Simulation summary

| crystal | case | method | remark | base-10 logarithm of the gas pressure in bar at 25 °C | base-10 logarithm of the gas pressure in bar at 100 °C | base-10 logarithm of the gas pressure in bar at 400 °C |
|---|---|---|---|---|---|---|
| excess fluorine atom in a-Ta75Si25 | averaged over cells, 50% occupancy of the most stable site in equilibrium with ideal F2 gas | PBEsol on rescaled r2SCAN geometries | not checked against measurements; a most stable site has a host atom moved to another place, and a lower one may have been missed; a learned potential made the glass | -64.6 | -49.8 | -23.7 |
| excess sulfur atom in a-TiSi | over-cell mean, most stable site occupation 0.5 in equilibrium with triplet S2 treated as an ideal gas | r²SCAN | not checked against measurements; a site's energy may be too low, if the glass itself settled; a most stable site has a host atom moved to another place, and a lower one may have been missed; a learned potential made the glass | -63.8 | -49.0 | -22.8 |